{"compound": "Hf0.5Zr0.5O2 in the antipolar orthorhombic Pbca structure with a non-compensated O vacancy content of 3.12% (per O site)", "system": "coherent with the (001) plane of the polar phase at -2% biaxial strain, in its own most stable orientation, one SQS supercell (Hf16Zr16O62)", "method": "PBEsol", "remark": "not checked against measurements", "energy referenced to the polar Pca21 film [meV per formula unit]": -41.8}
{"compound": "tetragonal (P42/nmc) HfO2 with Gd on 6.25% of the cation sites and compensating vacancies on 1.56% of the O sites", "system": "clamped to the polar phase's (001) plane at +3% biaxial strain, in its own lowest orientation, one quasi-random Hf30Gd2O63 cell", "method": "LDA", "remark": "the same calculation in r2SCAN+rVV10 missed its lab check; the tetragonal cell is distorted, and is tetragonal only on average", "energy referenced to the polar Pca21 film [meV per formula unit]": 1.3}
{"compound": "non-polar orthorhombic (Pbcn) HfO2 with Ba on 6.25% of the cation sites and compensating vacancies on 3.12% of the O sites", "system": "clamped to the polar phase's (111) plane at +2% biaxial strain, in its own lowest orientation, one quasi-random Hf30Ba2O62 cell", "method": "r²SCAN+rVV10", "remark": "not checked against measurements", "energy referenced to the polar Pca21 film [meV per formula unit]": 52.6}
{"compound": "Er-substituted m-phase Hf0.5Zr0.5O2 (P21/c) with an Er cation fraction of 6.25% and a compensating O-vacancy fraction of 1.56%", "system": "coherent with the (001) plane of the polar phase at +2% biaxial strain, in its own most stable orientation, one SQS supercell (Hf15Zr15Er2O63)", "method": "r²SCAN+rVV10", "remark": "not checked against measurements", "energy referenced to the polar Pca21 film [meV per formula unit]": -62.0}
{"compound": "polar orthorhombic (Pca21) ZrO2 with N on 3.12% of the anion sites and compensating vacancies on 1.56% of the O sites", "system": "clamped to the polar phase's (111) plane at -2% biaxial strain, in its own lowest orientation, Zr32O61N2 cell", "method": "r²SCAN", "remark": "not checked against measurements", "energy referenced to the polar Pca21 film [meV per formula unit]": 0.0}
{"compound": "Sn-doped polar orthorhombic Hf0.5Zr0.5O2 (Pca2₁) with Sn on 6.25% of cation sites", "system": "coherent with the (001) plane of the polar phase at -2% biaxial strain, in its own most stable orientation, one SQS supercell (Hf15Zr15Sn2O64)", "method": "HSE06 on r²SCAN+rVV10 geometries", "remark": "not checked against measurements", "energy referenced to the polar Pca21 film [meV per formula unit]": -26.5}
{"compound": "antipolar orthorhombic (Pbca) HfO2 with N on 3.12% of the anion sites and compensating vacancies on 1.56% of the O sites", "system": "clamped to the polar phase's (111) plane at -2% biaxial strain, in its own lowest orientation, Hf32O61N2 cell", "method": "r²SCAN+rVV10", "remark": "not checked against measurements", "energy referenced to the polar Pca21 film [meV per formula unit]": -16.7}
{"compound": "monoclinic (P21/c) ZrO2 with La on 6.25% of the cation sites and Ta on 6.25% of the cation sites", "system": "clamped to the polar phase's (001) plane at +2% biaxial strain, in its own lowest orientation, one quasi-random Zr28La2Ta2O64 cell", "method": "LDA", "remark": "not checked against measurements", "energy referenced to the polar Pca21 film [meV per formula unit]": -52.1}